{"compound": "α-cristobalite SiO2(101) with 4.9 single silanols per nm²", "system": "band of the symmetric Mo-Cl stretch of Cl bonded to Mo (mixed with the skeletal bend at Mo bonded to two Cl and three O; torsion of OH bonded to Si; one mode per cell) at the reacting site after the step O-MoOCl3* + H2O → O-MoOCl2(OH)* + HCl (earlier: MoOCl4 binds at O-H and loses Cl as HCl), 1.6 nm² cell", "method": "r²SCAN+rVV10", "remark": "the product may have lower forms; less sure, as it couples to atoms that were held", "share of the assigned vibration in the band [%]": 53}
{"compound": "amorphous InGaZnO4 with 6.9 OH/nm²", "system": "band of the rock of CH3 bonded to Si (the highest in wavenumber of 3 such; 3 modes per cell) at the reacting site after the step O-H* + SiMe3(NMe2) → O-SiMe3* + HNMe2, 1.2 nm² cell", "method": "r²SCAN+rVV10", "remark": "one small patch, and a learned potential made the glass; the product may have lower forms", "share of the assigned vibration in the band [%]": 73}
{"compound": "bare Ir(111)", "system": "band of the skeletal bend at C bonded to Co, Ir and O (mixed with the skeletal bend at Co bonded to six C and three Ir; skeletal bend at Ir bonded to C, Co and 9 Ir; the 2nd highest in wavenumber of 3 such; one mode per cell) at the reacting site after the step CoCp(CO)2 → Co(C5H5)(CO)* + CO*, 1.0 nm² cell", "method": "r²SCAN+rVV10", "remark": "the product may have lower forms", "share of the assigned vibration in the band [%]": 50}
{"compound": "OH/NH-terminated β-Si3N4(0001) (6.0 OH nm⁻², 6.0 NH nm⁻²)", "system": "band of the symmetric Hf-N stretch of N bonded to two C and Hf (mixed with the rock of CH3 bonded to N; symmetric N-C stretch of CH3 bonded to N; one mode per cell) at the reacting site after the step O-H* + Hf(NMe2)4 → O-Hf(NMe2)3* + HNMe2, 1.5 nm² cell", "method": "r²SCAN+rVV10", "remark": "the product may have lower forms; less sure, as it couples to atoms that were held", "share of the assigned vibration in the band [%]": 44}
{"compound": "amorphous HfO2 with 6.7 OH/nm²", "system": "band of the torsion of OH bonded to Hf (mixed with the antisymmetric Hf-O stretch of OH bonded to two Hf; the lower in wavenumber of 2 such; one mode per cell), 1.2 nm² cell", "method": "r²SCAN+rVV10", "remark": "one small patch, and a learned potential made the glass; less sure, as it couples to atoms that were held", "share of the assigned vibration in the band [%]": 45}
{"compound": "hydroxylated α-Al2O3(0001) with a bridging OH density of 15.3 nm⁻²", "system": "band of the symmetric Al-O stretch of O bonded to three Al (mixed with the rock of CH3 bonded to Al; one mode per cell) at the reacting site after the step O-SiMe3* + AlMe3 → O-AlMe2* + SiMe4 (earlier: SiMe3(NMe2) binds at O-H and loses NMe2 as HNMe2), 1.4 nm² cell", "method": "r²SCAN+rVV10", "remark": "the product may have lower forms; less sure, as it couples to atoms that were held", "share of the assigned vibration in the band [%]": 20}
{"compound": "pristine Ru(0001)", "system": "band of the antisymmetric stretch of H bonded to Ru and Si (mixed with the symmetric stretch of H bonded to Ru and Si; bend of SiH bonded to three Ru; one mode per cell) at the reacting site before the step Cl* + SiH3* → SiH3Cl (earlier: SiH3Cl dissociates at its bond to Cl), 1.0 nm² cell", "method": "r²SCAN+rVV10", "share of the assigned vibration in the band [%]": 51}
{"compound": "pristine Mo(110)", "system": "band of the bend of CH bonded to two C and Mo (the 6th highest in wavenumber of 6 such; 2 modes per cell) at the reacting site after the step aniline → NHPh* + H* (aniline dissociates at a bond to H), 1.1 nm² cell", "method": "r²SCAN+rVV10", "remark": "the product may have lower forms", "share of the assigned vibration in the band [%]": 77}